Simulation summary

r2SCAN and HSE06 run on CuCrO4 (C2/c) finished: clamped-ion dielectric permittivity ε(∞) = 3.87, ionic dielectric constant ε_ion = 1.94, index of refraction (n) = 1.97, optical birefringence = 0.309, below-bandgap Fresnel reflectance = 0.106, electronic dipole polarizability = 10.2 Å³ per formula unit
HSE06 + SOC run on Cd3O2S (Cc), electrons finished: thermoelectric power at 300 K and a carrier density of 1e+18 cm⁻³ = -255 μV/K, thermoelectric power at 300 K and a carrier density of 1e+19 cm⁻³ = -95 μV/K, thermoelectric power at 300 K and a carrier density of 1e+20 cm⁻³ = -26 μV/K
r2SCAN run on beta-NaFeO2-type MgSiN2 finished: clamped-ion dielectric permittivity ε(∞) = 4.08, ionic dielectric constant ε_ion = 4.24, index of refraction (n) = 2.02, optical birefringence = 0.030, below-bandgap Fresnel reflectance = 0.114, electronic dipole polarizability = 5.13 Å³ per formula unit
r2SCAN and r2SCAN+rVV10 run on Ba3Sb2P (P-62m) finished: highest linear electro-optical (Pockels) coefficient = 1.75 pm/V, max. electro-optic FOM (n³r) = 30.4 pm/V, maximum electro-optic figure of merit n³r/ε (ε along the field) = 2.90 pm/V